Heusler AlCu₂Hf (#225) by r²SCAN => volume 14.6 Å³/atom
ordered MgS₀.₅Se₀.₅ (#122), (001)-plane biaxial strain: -3% by r²SCAN => volume 23.8 Å³/atom
half-Heusler FeSbTa, (111)-plane biaxial strain: +0.8% by DFT-LDA => volume 16.7 Å³/atom
ordered In₀.₅Ga₀.₅S₀.₇₅Se₀.₂₅ (#160) by SevenNet-l3i5+D3(BJ) (machine-learned potential) => energy of formation -0.62 eV/atom
Au₃Ca₂Ga (#25), lattice fixed to that of Ba₂Au₃Ga by r²SCAN (remark: without LO-TO splitting) => top optical phonon 154 cm-1
B4P3Sb (Amm2), +1.5% uniaxial strain along [100], other dimensions held by r²SCAN => energy relative to the unstrained cell 2.998 meV/atom, uniaxial stress, positive in tension 4.943 GPa
ordered In₀.₂₅Ga₀.₂₅Al₀.₅Sb (#156) by PET-MAD-S 1.6 (machine-learned potential) => energy of formation -0.23 eV/atom
ordered NaAl₀.₅Ga₀.₅Te₂ (#121) by r2SCAN-L => volume 28.9 Å³/atom
β-gallia (#12), (010)-plane biaxial strain: -1.5% by r²SCAN => calculated band gap 3.17 eV; vs observed: unstrained Ga2O3 (C2/m): band gap 4.85 eV (300 K)
InZr₃ (#194) by r²SCAN => density of states within about 0.2 eV of the Fermi level 0.875 states/eV per atom
Al₉LaY₂ (#166) by r²SCAN => resistivity from phonons at 300 K (in the basal plane) 30.46 μΩ cm, resistivity from phonons at 300 K (along c) 40.66 μΩ cm, electron-phonon coupling constant λ 0.355, electrons' mean free path at 300 K 6.810 nm
PbCd3S4 (Cm) by GGA-PBEsol => lowest optical phonon at the zone centre (negative if imaginary) 32.79 cm⁻¹